Computed values

1. Mg2Cd4S4TeSe (space group Cm): HSE06 mean electron effective mass 0.19 electron masses
2. orthorhombic Li₄OBrCl (space group Cmcm): LAK mean electron effective mass 0.56 electron masses
3. Rb3NbSeSTe2 (space group Cm): MS1 mean electron effective mass 1.09 electron masses
4. trigonal NiPt₃O₈ (space group P3̄m1): BEEF-vdW (remark: doubtful: it relaxed to a cell whose proportions differ from the given one's by over 8%) mean electron effective mass 2.93 electron masses
5. MnC2O6 (space group R-3): PBEsol+SOC (remark: doubtful) mean electron effective mass 1.51 electron masses
6. monoclinic NaZn₂AlSeS₃ (space group Cm): HSE06 mean electron effective mass 0.22 electron masses
7. orthorhombic Ca₂CdO₃ (space group Immm): PBEsol mean electron effective mass 0.34 electron masses
8. tetragonal Sr₄PbS₅ (space group I4/mmm): optB86b-vdW mean electron effective mass 0.23 electron masses
9. triclinic Al₄GaN₃As₂ (space group P1): r2SCAN mean electron effective mass 0.32 electron masses
10. monoclinic InGa₂AlSe₆ (space group C2/c): mBEEF mean electron effective mass 0.12 electron masses
11. rhombohedral Li₂PbGeCl₆ (space group R3): r2SCAN (remark: doubtful) mean electron effective mass 1.28 electron masses
12. Sn2PtS4Se2 (space group Cm), sheet, 2 layers: r²SCAN-L mean electron effective mass 1.05 electron masses
13. monoclinic LaInZnTe₂Se (space group Pm): AM05 mean electron effective mass 0.28 electron masses
14. orthorhombic Zn₃HgS₃Se (space group Amm2): PBEsol mean electron effective mass 0.11 electron masses
15. monoclinic Pb₃SSe₂ (space group C2/c): r²SCAN+rVV10 (remark: doubtful) mean electron effective mass 0.15 electron masses
16. monoclinic MgZn₃Se₂TeS (space group Cm): HSE06 mean electron effective mass 0.17 electron masses